Computed values

According to r2SCAN, from the Fermi surface, LiBaGe2 [Pnma] has a direction-averaged plasma frequency of 2.29 eV.